Computed values

When monoclinic scandium gallium aluminum nitride ScGaAl2N4 [Pm] (+3% isotropic strain within the (010) plane) is calculated with GGA-PBE (remark: doubtful), the orientationally averaged effective hole mass (harmonic average) is 1.319 m_0.

When orthorhombic NaYOS [Pmm2] is calculated with GGA-PBE (remark: doubtful), the orientationally averaged effective hole mass (harmonic average) is 1.112 m_0.

We ran GGA-PBE on orthorhombic GeZr2SiO8 [Cmm2] and found that its orientationally averaged effective hole mass (harmonic average) is 2.169 m_0.

We ran r2SCAN+rVV10 on orthorhombic silicon diselenide (-0.75% isotropic strain within the (001) plane) and found that its orientationally averaged effective hole mass (harmonic average) is 1.229 m_0, its strain energy per atom is 0.433 meV atom⁻¹ and its mean in-plane stress (negative in compression) is -0.210 GPa.

We ran rVV10 on orthorhombic ScBN2 [Pmma] and found that its orientationally averaged effective hole mass (harmonic average) is 0.688 m_0.

We ran DFT-LDA on orthorhombic potassium bismuth tin oxide KBiSn2O6 [Amm2] (under uniaxial strain of +2% in the [010] direction) and found that its orientationally averaged effective hole mass (harmonic average) is 1.614 m_0.

We ran GGA-PBEsol on cubic CsSnBr3 [Pm-3m] (remark: doubtful: the gap is so narrow that the bands may be inverted) and found that its orientationally averaged effective hole mass (harmonic average) is 0.028 m_0.

We ran PBE+U on monoclinic lanthanum copper aluminum oxide La4CuAlO8 [C2/m] (+2.4% biaxial strain in (010), no Poisson relaxation) (remark: doubtful) and found that its orientationally averaged effective hole mass (harmonic average) is 1.894 m_0.

When hexagonal BN (boron nitride) [P-6m2] (+1.5% isotropic strain within the (0001) plane) is calculated with GLLB-SC (remark: doubtful), the orientationally averaged effective hole mass (harmonic average) is 1.713 m_0.

When Tl3NbSe4 [I-43m] is calculated with GGA-PBE, the orientationally averaged effective hole mass (harmonic average) is 0.725 m_0.

When RbAgIn2Br8 [P-1] is calculated with GLLB-SC (remark: doubtful), the orientationally averaged effective hole mass (harmonic average) is 1.670 m_0.

When Föppl-structure lithium peroxide (-1.5% isotropic strain within the (0001) plane) is calculated with GGA-PBEsol (remark: doubtful), the orientationally averaged effective hole mass (harmonic average) is 2.971 m_0.

When ReO3-type tungsten trioxide (under uniaxial strain of -3% in the [001] direction) is calculated with GGA-PBE (remark: doubtful), the orientationally averaged effective hole mass (harmonic average) is 1.715 m_0.

When MgZnO2 [Ima2] (+2.25% uniaxial strain along [010], other dimensions held) is calculated with GGA-PBEsol, the orientationally averaged effective hole mass (harmonic average) is 0.777 m_0, the strain energy per atom is 3.532 meV atom⁻¹ and the uniaxial normal stress (compression negative) is 4.512 GPa.

When monoclinic scandium copper indium oxide ScCu2InO4 [C2/m] is calculated with GGA-PBEsol (remark: doubtful), the orientationally averaged effective hole mass (harmonic average) is 3.616 m_0.

We ran GGA-PBEsol on trigonal copper gallium aluminum oxide Cu2GaAlO4 [P-3m1] (remark: doubtful) and found that its orientationally averaged effective hole mass (harmonic average) is 3.944 m_0.